According to harmonic transition-state theory on rev-vdW-DF2, the reaction Ti(CH3CH(CH3)O)4(NH2)* → Ti(CH3CH(CH3)O)4* + NH2* on N/Ti-terminated TiN(100) (remark: this method missed its lab check on barriers) has a log₁₀ of the forward rate constant k<sub>f</sub> (s⁻¹) at 200 °C of 2.5, a log₁₀ of the forward rate constant k<sub>f</sub> (s⁻¹) at 300 °C of 4.4, a log₁₀ of the forward rate constant k<sub>f</sub> (s⁻¹) at 400 °C of 5.7 and a log10 of the reverse rate constant in s⁻¹ at 300 °C, per site at unit coverages of 6.8.

At the ωB97M-V//r²SCAN+rVV10 level, the reaction O-H* + Ru(EtCp)2 → O-Ru(EtCp)* + EtCpH (Ru(EtCp)2 = bis(ethylcyclopentadienyl)ruthenium) at a full inhibitor layer of benzotriazole (bound by benzotriazole + OH* → C6H4N3* + H2O; 2.1 per nm²), less one molecule per cell, on a-SiO<sub>2</sub> slab with 4.1 surface OH per nm² (1.45 nm² surface unit cell) (remark: not checked against measurements; one patch of a glass that a learned potential made; the reference layer relaxed to a lower form; the slab has a lower form) shows a transition-state energy relative to the separated reactants of 1.05 eV, an activation energy E<sub>a</sub> referenced to the adsorbed state of 2.06 eV, a reaction energy with the products still adsorbed, referenced to the separated reactants of 0.35 eV and a reaction energy to the fully separated products, referenced to the separated reactants of 1.54 eV.

At the B2GP-PLYP-D3(BJ)//ωB97X-D3(BJ) level, the gas-phase dissociative ionization e⁻ + ZrF4 → ZrF3 + F⁺ + 2 e⁻ (remark: not checked against measurements) shows a thermochemical onset at 0 K of 24.08 eV.

At the LAK ΔSCF on r²SCAN geometries level, a Ta atom (bonded to 1 O at 1.81 Å and 4 N at 2.10 to 2.25 Å; 0.5 Å outside the electrode's outer plane) in a stack of sandwich of non-crystalline Al<sub>2</sub>O<sub>3</sub> between TaN(001) slabs (oxygen content raised by 4.8 atoms per nm²) (remark: atoms' shifts narrowly missed their lab check; one small model of the interface; the stack has a lower, rebuilt form) shows a Ta 4f XPS binding energy difference (solid vs. Fermi level minus gas-phase TaF<sub>5</sub> vs. vacuum level) of -10.48 eV and a Ta 4f CLS vs. mean BE inside the electrode of 1.16 eV.